At the r2SCAN+rVV10 level, P63/mmc Co(0001) on P-6m2 WN(0001) shows an interface separation energy of 5.77 J/m², a shortest interatomic distance across the interface of 2.41 Å and a contact potential difference (CPD) of -0.201 eV.
At the r2SCAN+rVV10 level, R-3m YOF(01-12) on Fm-3m LiBr(100), fit 2 shows an interface separation energy of 0.475 J/m², a shortest interatomic distance across the interface of 1.88 Å and an interface dipole of -1.03 eV.
According to r2SCAN+rVV10, the Rb2PtC2 (10-10) [P-3m1]/LiBr (100) [Fm-3m] interface has an interface separation energy of 0.309 J/m², a shortest interatomic distance across the interface of 2.55 Å and an interface dipole of -2.71 eV.
At the r2SCAN+rVV10 level, the In (110) [I4/mmm]/WTe2 (001) [Pmn2_1] interface shows an interface separation energy of 0.439 J/m², a shortest interatomic distance across the interface of 3.12 Å and a contact potential difference (CPD) of -0.537 eV.
At the r2SCAN+rVV10 level, the Li (111) [Im-3m]/Sm (0001) [P6_3/mmc] interface shows an interface separation energy of 1.31 J/m², a shortest interatomic distance across the interface of 2.97 Å and a contact potential difference (CPD) of -0.479 eV.
According to r2SCAN+rVV10, I4/mmm In(101) on P-3m1 Sc2C(0001), fit 2 has an interface separation energy of 2.47 J/m², a shortest interatomic distance across the interface of 3.13 Å and a contact potential difference (CPD) of -0.222 eV.
According to r2SCAN+rVV10, the CaZn2P2 (0001) [P-3m1]/InN (10-10) [P6_3mc] interface has an interface separation energy of 1.41 J/m², a shortest interatomic distance across the interface of 2.01 Å and an interface dipole of -0.162 eV.
According to r2SCAN+rVV10, the ZrAl3 (001) [I4/mmm]/FeSi (100) [P2_13] interface (remark: this method failed a lab check: work of separation) has an interface separation energy of 3.56 J/m².